First-principles data

formula, symmetry, case, theory, remark, result
tetragonal CaMnC (1 0 0), "P4_2/nnm, No. 134", -, RPBE, "on the second side of (100), nearest to Mn", "activation barrier Ea for dissociating gaseous N2 on the surface, calculated with the RPBE functional 0.09 eV"
triclinic LiAg7Cd4Ge4S16, "P1, No. 1", -, r²SCANh, -, calculated bandgap energy 1.87 eV
CaPd2Ge2, I4/mmm, -, DFT-r2SCAN, -, formation energy -0.73 eV/atom
monoclinic ZnSbO2Cl, "P2_1/m, No. 11", -, G0W0@r²SCAN, -, bandgap calculated with G0W0 4.61 eV
monoclinic K2TeBr2Cl4, "P2_1/c, No. 14", -, G0W0 with spin-orbit coupling, -, calculated bandgap energy 3.93 eV
trigonal GaGeO3, "P-31m, No. 162", -, DFT-r2SCAN, -, density 5.08 g cm⁻³; energy above the lowest-energy combination of other phases 44 meV/atom; atomization energy per atom 4.87 eV/atom
Dy2Zr2O7, Fd-3m, -, DFT-r2SCAN, -, formation energy -3.80 eV/atom
tetragonal AgPd2PtS4, "P4_2/m, No. 84", "neutral sulfur vacancy (V_S), S-rich", DFT-r2SCAN, -, ΔEf 2.59 eV
MoSi2-type Zr2Pd, "I4/mmm, No. 139", -, DFT-PBEsol, -, shear modulus of elasticity 52 GPa; tensile modulus 139 GPa
hexagonal BaZn(BO3)F (11-22), "P-6, No. 174", -, band alignment in G0W0 (on r²SCAN's bands), a learned potential puts a cut that couldn't be used 0.19 J/m² lower, ionisation energy of the most stable surface (G₀W₀) 7.77 eV; depth of the G0W0 conduction band minimum below the vacuum level at the most stable surface 1.28 eV
orthorhombic Mg3Ga2Ge3 (0 0 1), "Pnma, No. 62", another cut, DFT-r2SCAN, -, surface formation energy 0.69 J/m^2
monoclinic Ba2Y2O5, "C2/m, No. 12", hydrogen interstitial (H_i), DFT-r2SCAN, -, excess volume of the cell with one added H atom over the pristine cell 3.5 Å3; H-induced change in net cell magnetic moment (one atom added) 0.00 μ_B
Ruddlesden–Popper Sr3Ti2O7 (0 0 1), -, -, r²SCAN+U, -, surface formation energy 0.74 J/m^2
tetragonal ordered ZnSn0.5Si0.5As2, "I-4, No. 82", -, HSEsol, -, calculated bandgap energy 1.44 eV
tetragonal Ca6RuO7(OH), "I4mm, No. 107", -, DFT-r2SCAN, -, net magnetic moment μ 0.00 Bohr magnetons per atom
monoclinic BiCuMo2O8 (1 1 -1), "C2/m, No. 12", -, r²SCAN+rVV10, -, E_vac − E_VBM 6.54 eV
ZrTi2N, Cmmm, (041) surface, DFT-r2SCAN, -, E_vac − EF 2.85 eV
L12 Ag3Au (1 0 0), "Pm-3m, No. 221", -, DFT-r2SCAN, -, surface formation energy 1.03 J/m^2
Rh2InGa, P4/mmm, (110) surface, DFT-PBEsol, -, surface formation energy 1.57 J/m^2
tetragonal ordered Hf0.875Zr0.125O2, "I-4m2, No. 119", -, r²SCAN0, -, cell volume per atom 10.9 Å³ per atom
rhombohedral Zr7GeO8Se8, "R3, No. 146", -, r²SCANh, -, calculated bandgap energy 1.50 eV
orthorhombic LaYSe3, "Pnma, No. 62", -, DFT-r2SCAN, -, net magnetic moment μ 0.00 Bohr magnetons per atom
monoclinic PbB2Se4, "P2_1/c, No. 14", -, "r²SCAN, averaged at 300 K, over all directions", -, average effective mass of holes 1.03 m₀
monoclinic Mg2AuGa, "P2_1/m, No. 11", -, DFT-r2SCAN, -, net magnetic moment μ 0.00 Bohr magnetons per atom
monoclinic RuGe2, "C2/m, No. 12", -, DFT-r2SCAN, -, elongation of the crystal's equilibrium form 1.12; Wulff shape flatness 1.18; surface area fraction of the dominant form on the equilibrium crystal shape 17.3 %; area-weighted mean surface energy from the Wulff construction 1.29 J/m^2; 5 nm particle formation energy -0.063 eV/atom; equilibrium morphology sphericity 0.92
ZrFe3Ge2, P63/mmc, -, DFT-r2SCAN, -, elongation of the crystal's equilibrium form 1; Wulff shape flatness 1.07; area-weighted mean surface energy from the Wulff construction 1.74 J/m^2; 5 nm particle formation energy -0.112 eV/atom; equilibrium morphology sphericity 0.97
Ca5Ga2As6, Pbam, -, r²SCAN+rVV10, -, net magnetic moment μ 0.00 Bohr magnetons per atom
rhombohedral MnCo2Al4 (01-15), "R-3m, No. 166", -, DFT-r2SCAN, -, surface formation energy 2.01 J/m^2
trigonal Sn2As2Te5, "P-3m1, No. 164", -, vdW-DF-cx, -, E_exf 28.5 meV/Å²; ionisation energy of a free-standing layer 4.606 eV; 2D magnetization M2D of a freestanding layer 0 μB per nm²; calculated offset of the lowest direct gap above the band gap Eg in a free-standing single layer 0.04 eV; calculated band gap increase from bulk to freestanding monolayer 0.27 eV
AuV2Se4, Cm, -, r²SCAN+rVV10, -, formation energy -0.63 eV/atom
cubic ordered Ba0.5Sr0.5TaO3, "Fm-3m, No. 225", -, DFT-r2SCAN, -, incompressibility 198 GPa
triclinic Lu8CrGe3O20, "P1, No. 1", -, DFT-r2SCAN, -, cell volume per atom 13.4 Å³ per atom